Calculated properties

Formula, System, Method, Remark, per-cell infrared absorption intensity for light polarized normal to the surface [km/mol]
hydroxylated (101) face of α-cristobalite SiO2 with 4.9 OH nm⁻² present as single silanols, "band of the antisymmetric C-H stretch of CH3 bonded to N (the higher in wavenumber of 2 such; 5 modes per cell) at the reacting site after the step Mg-O-H* + Hf(NMe2)4 → Mg-O-Hf(NMe2)3* + HNMe2 (earlier: MgCp2 binds at O-H and loses Cp as CpH, then H2O replaces the grafted group's Cp with OH, releasing CpH), cell covering 1.6 square nanometres", rev-vdW-DF2, not checked against measurements; the product may have lower forms, 22